{"formula": "Sr2CaPbTe4", "sg": "P2/m", "case": "+1% uniaxial strain along [001]", "xc": "BEEF-vdW", "computed lowest direct band-gap energy E_dir [eV]": 2.238}
{"formula": "L10 PdCd", "xc": "HSE03+SOC", "mean density of states in a window of roughly ±0.2 eV centred on E_F [states/eV per atom]": 0.247, "average Fermi velocity [10⁵ m/s]": 11.38}
{"formula": "Cd4MnSe2Te3", "sg": "Imm2", "xc": "HSE06 hybrid DFT", "remark": "not the ground state", "density [g/cm³]": 5.395, "nearest-neighbor distance averaged over all atoms [Å]": 2.734, "lattice parameter a [Å]": 4.507, "lattice parameter b [Å]": 4.508, "c-axis lattice parameter [Å]": 31.67, "average distance from the Mn site to its 4 nearest neighbors [Å]": 2.760}
{"formula": "Rb2KTlBr4", "sg": "P2/m", "xc": "r2SCAN meta-GGA", "cell volume per atom [Å³ per atom]": 39}